DFT results

r²SCAN predicts that MgHf3O [Cmcm] has a density of 10.77 g/cm³, an energy above competing phases of 181 meV/atom, a cohesive energy of 5.75 eV/atom and a states at Fermi level of 0.54 per eV per atom.
r2SCAN+rVV10 predicts that InGaS3 [P61] has a density of 4.00 g/cm³, an energy above competing phases of 6 meV/atom and a cohesive energy of 3.78 eV/atom.
r2SCAN+rVV10 gives triclinic As16S17 [P1, triclinic] a density of 3.36 g/cm³, an energy above competing phases of 26 meV/atom and a cohesive energy of 3.21 eV/atom.
r2SCAN+rVV10 gives orthorhombic AsPSiZn [I212121, orthorhombic] a density of 4.14 g/cm³, an energy above competing phases of 8 meV/atom and a cohesive energy of 3.60 eV/atom.
r²SCAN predicts that tetragonal MgSi2Y2 [P4/mbm, tetragonal] has a density of 3.94 g/cm³, an energy above competing phases of -66 meV/atom, a cohesive energy of 4.64 eV/atom and a states at Fermi level of 0.29 per eV per atom.
r²SCAN predicts that monoclinic As2HgO8Ti [C2/m, monoclinic] has a density of 5.05 g/cm³, an energy above competing phases of 0 meV/atom and a cohesive energy of 4.49 eV/atom.
r2SCAN+rVV10 gives tetragonal AgAl3Sb2Te2 [P-4m2, tetragonal] a density of 4.80 g/cm³, an energy above competing phases of 16 meV/atom and a cohesive energy of 3.43 eV/atom.
Experimentally, Na2CrO4 (Cmcm) has a density of 2.723 g/cm³ (given as specific gravity) and a cohesive energy of 2950.1 kJ/mol (enthalpy of atomisation at 298 K). r²SCAN predicts that orthorhombic sodium chromate [Cmcm, orthorhombic] has a density of 2.84 g/cm³, an energy above competing phases of -134 meV/atom and a cohesive energy of 4.49 eV/atom.
r²SCAN gives orthorhombic FeGd3O6 [Cmc21, orthorhombic] a density of 7.46 g/cm³, an energy above competing phases of 0 meV/atom and a cohesive energy of 6.62 eV/atom.
r²SCAN gives tetragonal Nb5W4 [I4/mmm, tetragonal] a density of 13.06 g/cm³, an energy above competing phases of 14 meV/atom, a cohesive energy of 7.15 eV/atom and a states at Fermi level of 0.70 per eV per atom.
When SnTeZr (tetragonal, P4/nmm) is measured, the density is 7.826 g/cm³ (calculated from X-ray cell). r2SCAN+rVV10 predicts that tetragonal SnTeZr [I4/mmm, tetragonal] has a density of 6.44 g/cm³, an energy above competing phases of 135 meV/atom, a cohesive energy of 4.68 eV/atom and a states at Fermi level of 0.28 per eV per atom.
r²SCAN predicts that Cu2HfTe3 [C2/m] has a density of 7.60 g/cm³, an energy above competing phases of -24 meV/atom and a cohesive energy of 4.05 eV/atom.
r²SCAN predicts that orthorhombic HgLa3O [Imma, orthorhombic] has a density of 8.13 g/cm³, an energy above competing phases of -2 meV/atom, a cohesive energy of 4.51 eV/atom and a states at Fermi level of 0.54 per eV per atom.
LDA predicts that monoclinic C3Sc6Se2 [C2/m, monoclinic] has a density of 4.30 g/cm³, an energy above competing phases of -11 meV/atom and a states at Fermi level of 0.59 per eV per atom.
r²SCAN predicts that orthorhombic Ir3La3Si2 [Pnma, orthorhombic] has a density of 10.05 g/cm³, an energy above competing phases of 16 meV/atom, a cohesive energy of 6.32 eV/atom and a states at Fermi level of 0.64 per eV per atom.
r²SCAN gives LiGd4CuO8 [Cmmm] a density of 7.75 g/cm³, an energy above competing phases of 11 meV/atom and a cohesive energy of 6.18 eV/atom.
r2SCAN+rVV10 predicts that La3Co2TlSn6 [Cmmm] has a density of 8.19 g/cm³, an energy above competing phases of 9 meV/atom, a cohesive energy of 4.39 eV/atom and a states at Fermi level of 0.51 per eV per atom.
r²SCAN predicts that monoclinic AuNaSe2 [P21/c, monoclinic] has a density of 6.48 g/cm³, an energy above competing phases of -36 meV/atom and a cohesive energy of 3.00 eV/atom.
r2SCAN+U gives trigonal MnO6PdTe [P-31c, trigonal] a density of 6.09 g/cm³ and an energy above competing phases of -5 meV/atom.
r²SCAN gives rhombohedral Ga7Te10 [R32, rhombohedral] a density of 5.28 g/cm³, an energy above competing phases of -3 meV/atom and a cohesive energy of 2.92 eV/atom.
r2SCAN+rVV10 gives tetragonal Ta8W [I4/mmm, tetragonal] a density of 17.10 g/cm³, an energy above competing phases of 9 meV/atom, a cohesive energy of 8.37 eV/atom and a states at Fermi level of 1.08 per eV per atom.
r²SCAN predicts that Mg4Se3S [R3m] has a density of 3.00 g/cm³, an energy above competing phases of 19 meV/atom and a cohesive energy of 3.68 eV/atom.
r²SCAN predicts that Li3TaO4 [P2/c] has a density of 5.93 g/cm³, an energy above competing phases of -25 meV/atom and a cohesive energy of 5.72 eV/atom.
r²SCAN predicts that tetragonal Co4Fe3Ga [P4/mmm, tetragonal] has a density of 8.56 g/cm³, an energy above competing phases of 0 meV/atom, a cohesive energy of 4.71 eV/atom and a states at Fermi level of 0.17 per eV per atom.
r2SCAN+rVV10 predicts that rhombohedral Ag6Cl12Cs [R-3, rhombohedral] has a density of 4.32 g/cm³, an energy above competing phases of 26 meV/atom, a cohesive energy of 2.66 eV/atom and a states at Fermi level of 0.53 per eV per atom.
rev-vdW-DF2 gives orthorhombic Ca2Cu2Ga [Immm, orthorhombic] a density of 4.50 g/cm³, an energy above competing phases of -9 meV/atom and a states at Fermi level of 0.46 per eV per atom.
r2SCAN+rVV10 gives BiBO3 [P21/c] a density of 6.92 g/cm³, an energy above competing phases of 15 meV/atom and a cohesive energy of 5.51 eV/atom.
r²SCAN gives monoclinic Cu2Te3Zr [C2/m, monoclinic] a density of 6.54 g/cm³, an energy above competing phases of -38 meV/atom and a cohesive energy of 3.99 eV/atom.
r²SCAN predicts that rhombohedral Ge3Ir2Te3 [R-3, rhombohedral] has a density of 8.95 g/cm³, an energy above competing phases of -44 meV/atom and a cohesive energy of 4.49 eV/atom.
r²SCAN predicts that tetragonal ordered Mg0.8Zn0.2O [I4/m, tetragonal] has a density of 4.32 g/cm³, an energy above competing phases of 17 meV/atom and a cohesive energy of 4.94 eV/atom.
r²SCAN predicts that monoclinic S5SbSc6 [C2/m, monoclinic] has a density of 4.03 g/cm³, an energy above competing phases of 66 meV/atom, a cohesive energy of 5.35 eV/atom and a states at Fermi level of 0.48 per eV per atom.
vdW-DF3-opt2 predicts that tetragonal BeO2Zn [I-42d, tetragonal] has a density of 4.86 g/cm³ and an energy above competing phases of 39 meV/atom.